{"formula": "CH3 adsorbed on Ru(10-15) precovered with 8.9 CO per nm²", "case": "1.35 nm² cell", "xc": "rev-vdW-DF2", "remark": "this method missed its lab check on clean surfaces; the layer rearranges into a higher form than its reference, and a lower one may exist; the search may have missed a lower arrangement of the layer", "adsorption energy E_ads (negative = bound) [eV]": -2.11, "change in E_ads with respect to the pristine surface (positive = less strongly bound) [eV]": 0.51}
{"formula": "CH3CHCHC(CH3)O adsorbed on the Al/Cu-terminated (101) surface of θ-CuAl2", "xc": "optB88-vdW//rev-vdW-DF2", "remark": "the same calculation in rev-vdW-DF2 missed its lab check", "adsorption energy E_ads (negative = bound) [eV]": -1.84, "reaction energy to form it from the gases CH4, H2O and H2 [eV]": 3.47}
{"formula": "Si2H6/Ir(211) with 1.6 acac nm⁻² preadsorbed", "case": "1.82 nm² cell, acac: acetylacetonate", "xc": "r2SCAN+rVV10//rev-vdW-DF2", "remark": "the same calculation in rev-vdW-DF2 missed its lab check on clean surfaces; it may split as it lands; the layer has a lower arrangement that the search missed", "adsorption energy E_ads (negative = bound) [eV]": -0.58}
{"formula": "CH3OH/Mo(321) with 1.8 acac nm⁻² preadsorbed", "case": "1.67 nm² cell, acac: acetylacetonate", "xc": "RPBE//rev-vdW-DF2", "remark": "the same calculation in rev-vdW-DF2 missed its lab check on clean surfaces; the layer has a lower arrangement that the search missed", "adsorption energy E_ads (negative = bound) [eV]": -0.42}
{"formula": "Ni(iPr-amd)2 adsorbed on Al/Ni-terminated NiAl(110) precovered with 4.9 C2H5 per nm²", "case": "1.64 nm² cell, iPr-amd: N,N'-diisopropylacetamidinate", "xc": "optB88-vdW//rev-vdW-DF2", "remark": "the same calculation in rev-vdW-DF2 missed its lab check on clean surfaces", "adsorption energy E_ads (negative = bound) [eV]": -1.34}
{"formula": "Ti(CH3)Cl3 adsorbed on Al-terminated Al3Ti(110) precovered with 17.1 Al per nm²", "case": "1.4 nm² cell", "xc": "optB88-vdW//rev-vdW-DF2", "remark": "the same calculation in rev-vdW-DF2 missed its lab check on clean surfaces", "adsorption energy E_ads (negative = bound) [eV]": -0.59}
{"formula": "RhCl(PF3)2 adsorbed on Rh(211) with an Cl precoverage of 5.6 nm⁻²", "case": "1.78 nm² cell", "xc": "r2SCAN+rVV10//rev-vdW-DF2", "remark": "the same calculation in rev-vdW-DF2 missed its lab check on clean surfaces; a bond is so stretched that an adsorbate may be little more than its pieces; an adsorbed state may be short-lived; it may split as it lands; the slab's lower magnetic state isn't used", "adsorption energy E_ads (negative = bound) [eV]": -3.50, "change in E_ads with respect to the pristine surface (positive = less strongly bound) [eV]": 1.31}
{"formula": "SiMe3(NHSiMe3) adsorbed on hydroxylated bixbyite In2O3(111), with 3.4 bridging OH per nm²", "case": "coverage 0.56 per nm², intact", "xc": "ωB97M-V//r2SCAN+rVV10", "remark": "not checked against measurements", "adsorption energy (negative if bound) [eV]": -1.06}
{"formula": "CH3I on (110)-oriented tetragonal MoSi2 with a mixed Mo/Si terminating layer", "xc": "RPBE//rev-vdW-DF2", "remark": "the same calculation in rev-vdW-DF2 missed its lab check", "adsorption energy E_ads (negative = bound) [eV]": -0.36, "reaction energy to form it from the gases CH4, HI and H2 [eV]": 0.38}
{"formula": "Ta(NtBu)(NEt2)3 adsorbed on bare GaAs(110)", "case": "coverage 0.55 per nm², intact", "xc": "rev-vdW-DF2//r2SCAN+rVV10", "remark": "the same calculation in r2SCAN+rVV10 missed its lab check", "adsorption energy (negative if bound) [eV]": -1.06}